{"formula": "triclinic CsGa27Ge25Te26", "sg": "P1", "case": "treated as non-magnetic", "xc": "r²SCAN+rVV10", "volume [Å³ per atom]": 30.1}
{"formula": "orthorhombic ZrSiB", "sg": "Cmcm", "xc": "DFT (r2SCAN)", "formation energy per atom [eV atom⁻¹]": -0.61}
{"formula": "B3AsO6", "sg": "C2", "xc": "hybrid DFT (HSE06)", "theoretical energy band gap [eV]": 6.15}
{"formula": "trigonal Sr3Pd2", "sg": "P-3m1", "xc": "DFT (r2SCAN)", "formation energy per atom [eV atom⁻¹]": -0.47}
{"formula": "orthorhombic Al3BO6", "sg": "Pmn21", "xc": "hybrid DFT (HSE06)", "volume [Å³ per atom]": 8.3}
{"formula": "tetragonal ZrMn2Si2", "sg": "I4/mmm", "xc": "DFT (r2SCAN)", "net magnetic moment μ [μ_B/atom]": 0.89}
{"formula": "tetragonal Ag2NO3", "sg": "I-42m", "xc": "hybrid DFT (HSE06)", "theoretical energy band gap [eV]": 2.05}
{"formula": "monoclinic MnFe2SiN4", "sg": "C2", "xc": "DFT (r2SCAN)", "net magnetic moment μ [μ_B/atom]": 0.00}